Calculations on tetragonal BiZnPd6 (P4/mmm, tetragonal) with r2SCAN yield a magnitude of the Bi quadrupole coupling constant of 56.4 MHz and a frequency of the uppermost Bi NQR line of 9.40 MHz.
With r2SCAN+rVV10, we obtain for LaBiSb (Cmce) a magnitude of the Bi quadrupole coupling constant of 932 MHz, a frequency of the uppermost Bi NQR line of 155 MHz, an antimony electric field gradient (Vzz) of 40.5 ×10²¹ V/m², an electric field gradient asymmetry η at the antimony nucleus of 0.01, a magnitude of the Sb quadrupole coupling constant of 532 MHz and a frequency of the uppermost Sb NQR line of 160 MHz.
With r2SCAN+rVV10, we obtain for monoclinic C12H16Br2N2Na2O7S2 (C2, monoclinic) a magnitude of the N quadrupole coupling constant of 5.95 MHz, a frequency of the uppermost N NQR line of 5.88 MHz, a sulfur electric field gradient (Vzz) of 1.34 ×10²¹ V/m², an electric field gradient asymmetry η at the sulfur nucleus of 0.40, a magnitude of the S quadrupole coupling constant of 2.25 MHz and a frequency of the uppermost S NQR line of 1.15 MHz.
Calculations on tetragonal Ru2MnScC (P4/mmm, tetragonal) with r2SCAN yield a magnitude of the Mn quadrupole coupling constant of 76.9 MHz, a frequency of the uppermost Mn NQR line of 23.1 MHz, a ruthenium electric field gradient (Vzz) of -6.35 ×10²¹ V/m², an electric field gradient asymmetry η at the ruthenium nucleus of 0.39, a magnitude of the Ru quadrupole coupling constant of 70.6 MHz and a frequency of the uppermost Ru NQR line of 20.6 MHz.